compound & method & remark & result \\
\hline
Y(0001)–Hf-terminated HfB$_{2}$(0001) interface & r²SCAN+rVV10 & - & work of separation W$_{sep}$ 3.19 J m⁻²; work of adhesion (capped at twice the metal surface energy) 2.42 J m⁻²; contact angle θ 0 degrees; film–substrate separation 2.92 Å \\
Sc$_{5}$Si$_{3}$/4H-SiC(0001) & r2SCAN & - & interfacial energy σ 1.44 J m⁻² \\
InGaAs (In content 50%)/In$_{0.875}$Ga$_{0.125}$As$_{0.1875}$P$_{0.8125}$ interface, pseudomorphic on InP(001) & HSE06+SOC & - & E$_{c}$(In$_{0.875}$Ga$_{0.125}$As$_{0.1875}$P$_{0.8125}$) - E$_{c}$(In$_{0.5}$Ga$_{0.5}$As) 0.213 eV; E$_{v}$(In$_{0.5}$Ga$_{0.5}$As) - E$_{v}$(In$_{0.875}$Ga$_{0.125}$As$_{0.1875}$P$_{0.8125}$) 0.321 eV; calculated band gap E$_{g}$ of In$_{0.5}$Ga$_{0.5}$As 0.652 eV; calculated band gap E$_{g}$ of In$_{0.875}$Ga$_{0.125}$As$_{0.1875}$P$_{0.8125}$ 1.185 eV \\
largely disordered NiTi/amorphous Al$_{2}$O$_{3}$, with 2 interfacial O atoms per nm² & r2SCAN & a learned potential made the glass & Φ$_{m}$,vac (separated metal slab) 3.670 eV; unrelaxed W$_{sep}$ 3.708 J m⁻² \\